{"formula": "4H-SiC", "sg": "P63mc", "case": "W on Si's site, 4H polytype, quasi-cubic (k) Si site, neutral, 2 unpaired electrons, 1e20 defects/cm³, averaged over directions", "xc": "HSE06 (partly with r²SCAN force constants) + T-matrix and Boltzmann transport", "remark": "the same calculation in r2SCAN missed its lab check; leaves out scattering by the defect's spin or reorientation; from a small supercell, whose images affect the defect strongly", "κ_lat at 300 K with the defects modeled as pure mass disorder [W/(m K)]": 147, "lattice thermal conductivity at 300 K with defect scattering from force-constant changes only [W/(m K)]": 265}